- La3Pt7Pd2 [R-3m]: r2SCAN (remark: doubtful) unit-cell edge length c 27.02 Å
- SiGe4 [R-3m], -2% biaxial strain in the (11-20) plane: HSE06 unit-cell edge length c 47.74 Å, ρ_calc 4.901 g/cm³, ⟨dNN⟩ 2.394 Å, minimum distance from Si to its nearest neighbors 2.372 Å, longest Si bond length in the first coordination shell 2.399 Å